Computed values

hydrogenated amorphous silicon carbon nitride (SiCN:H) with 39 at.% H (model composition Si₃₆N₂₂C₂₈H₅₄), reaction Si-CH3 + H2 → Si-H + CH4 of one molecule with one Si-CH3 bond, in the cleavage product of one 1.86 Å bond selected for a low-lying TS, attacked Si originally coordinated to 3 N and 1 C, departing C to 3 H and 1 Si at 109°, 112° and 113° relative to that bond by r2SCAN+rVV10 (remark: the glass is a bond-switching model) -> Bader charge of the attacked Si 3.00 e, Bader charge of the molecule's attacking H -0.68 e
B/P co-doped amorphous silica (3 B and 2 P per 14 Si, Si₂₈B₆P₄O₇₅ supercell), reaction Si-O + H2O → Si-OH + H-O of one molecule with one Si-O bond, one 1.62 Å bond in a 144° Si–O–Si bridge, selected for low TS energy, attacked Si center bearing 4 O, leaving O shared by 2 Si, evaluated prior to the molecule's arrival by r2SCAN+rVV10 (remark: the glass is a bond-switching model) -> Bader charge of the attacked Si 3.27 e, Bader charge of the leaving O -1.63 e
Si₄₂C₁₀O₆₄ model of amorphous silicon oxycarbide containing 9 at.% carbon and no hydrogen, reaction Si-O + H2O → Si-OH + H-O of one molecule with one Si-O bond, at one 1.68 Å bond picked for a low transition state and for a low product, with the attacked Si bonded to 3 O and 1 C, and the leaving O to 2 Si at an angle of 125° to the bond, in the product by r2SCAN+rVV10 (remark: the glass is a bond-switching model) -> Bader charge of the attacked Si 3.14 e, Bader charge of the leaving O -1.48 e, Bader charge of the molecule's O -1.47 e, Bader charge of the transferred H 0.66 e
amorphous Al2SiO5, reaction Si-O + H2O → Si-OH + H-O of one molecule with one Si-O bond, at one 1.6 Å bond picked as typical, with the attacked Si bonded to 4 O, and the leaving O to 2 Si at an angle of 137° to the bond, before the molecule comes by r2SCAN+rVV10 (remark: a learned potential made the glass) -> Bader charge of the attacked Si 3.25 e, Bader charge of the leaving O -1.64 e